Computed values

| Compound | Case | Functional | Distance between the In and C atoms whose bond is broken in the reaction [Å] | Mayer bond order of the In–C bond broken in the reaction | Distance between the H and O atoms whose bond is broken in the reaction [Å] | Mayer bond order of the H–O bond broken in the reaction | In-O internuclear distance for the bond formed in going from reactants to products [Å] | Mayer bond order of the new In–O bond made by the reaction |
|---|---|---|---|---|---|---|---|---|
| pre-reaction complex of the gas-phase protolysis In(CH3)3 + H2O2 → In(CH3)2(OOH) + CH4 | 2S+1 = 1 | ωB97X-D3(BJ) | 2.18 | 0.97 | 0.98 | 0.94 | 2.49 | 0.21 |